Simulation summary

With HISS, we obtain for tetragonal Hf3Ga2 [P4/mbm, No. 127] (+2% equibiaxial strain in (001)) (remark: doubtful) an E_strained − E_unstrained of 0.642 meV atom⁻¹.
Calculations on tetragonal Pd7Al [I4/mmm, No. 139] (+1.6% equibiaxial strain in (001)) with MACE-MPA-0 (machine-learned potential) yield an E_strained − E_unstrained of 2.354 meV atom⁻¹ and a mean in-plane stress σ∥ (positive = tensile) of 1.477 GPa.
Calculations on tetragonal BaCu2P2 [I4/mmm, No. 139] (+2.4% equibiaxial strain in (100)) with PET-OMat-S (machine-learned potential) yield an E_strained − E_unstrained of 8.442 meV atom⁻¹ and a mean in-plane stress σ∥ (positive = tensile) of 2.896 GPa.
Calculations on orthorhombic NaB6C [Amm2, No. 38] (+2% equibiaxial strain in (001)) with MACE-MPA-0 (machine-learned potential) yield an E_strained − E_unstrained of 8.104 meV atom⁻¹ and a mean in-plane stress σ∥ (positive = tensile) of 7.860 GPa.
Calculations on tetragonal Ag4WO5 [I4/m, No. 87] (+2% equibiaxial strain in (001)) with GAM yield an E_strained − E_unstrained of 3.237 meV atom⁻¹ and a mean in-plane stress σ∥ (positive = tensile) of 1.909 GPa.
With PET-OMAD-S (machine-learned potential), we obtain for monoclinic Mn2Hf3Si4 [C2/m, No. 12] (+2.25% equibiaxial strain in (001)) an E_strained − E_unstrained of 15.35 meV atom⁻¹ and a mean in-plane stress σ∥ (positive = tensile) of 7.010 GPa.
Calculations on rhombohedral SnBiSe3 [R-3, No. 148] (+1.6% equibiaxial strain in (0001), other strain components zero) with PET-OMat-S+D3(BJ) (machine-learned potential) yield an E_strained − E_unstrained of 4.187 meV atom⁻¹ and a mean in-plane stress σ∥ (positive = tensile) of 1.373 GPa.
Calculations on monoclinic silica [Cc, No. 9] (+0.75% equibiaxial strain in (001)) with Tersoff (force field) yield an E_strained − E_unstrained of 0.783 meV atom⁻¹ and a mean in-plane stress σ∥ (positive = tensile) of 1.085 GPa.